{"compound": "unsupported 4-cation-layer ZrO2 (110) slab cleaved from the tetragonal P42/nmc phase", "system": "indexed with a = 3.6 Å, b = 3.6 Å, c = 5.2 Å, no adsorbates, symmetry imposed", "method": "HSE06 on r2SCAN+rVV10 geometries", "remark": "not checked against measurements; keeps its phase only while its symmetry is held; the k-mesh can miss a band edge", "electron affinity from the bulk CBM, averaged over both surfaces [eV]": 3.22}
{"compound": "a free-standing (110) film of 8 cation layers cut from monoclinic (P21/c) HfO2", "system": "with 2 × (O replaced by 2 F) on each face per 38 Å² cell", "method": "r2SCAN+rVV10", "remark": "not checked against measurements; the k-mesh can miss a band edge", "electron affinity from the bulk CBM, averaged over both surfaces [eV]": 5.28}
{"compound": "unsupported 6-cation-layer Hf0.5Zr0.5O2 (110) slab cleaved from the tetragonal P42/nmc phase", "system": "Miller indices referred to a 3.6 × 3.6 × 5.2 Å cell, alternating Hf and Zr planes, 1 O each replaced by 2 F per surface per 26 Å² cell", "method": "r2SCAN+rVV10", "remark": "not checked against measurements; it may have no barrier to the lower form; only metastable; the k-mesh can miss a band edge", "electron affinity from the bulk band edge for the surface with the higher vacuum level [eV]": 3.81, "electron affinity (EA) based on the bulk conduction band edge, on the side where the vacuum level is lower [eV]": 3.74}